Calculated properties

* yttrium scandium hydride (YSc2H6) [I4/mmm]: r2SCAN meta-GGA ρ 3.45 g/cc, E_hull (compound itself excluded from the hull) 17 meV atom⁻¹, cohesive energy Ec 3.66 eV/atom, DOS at the Fermi level 0.23 per eV per atom
* V2Ru4GaAs [P4/mmm]: r2SCAN meta-GGA ΔHf -0.41 eV/atom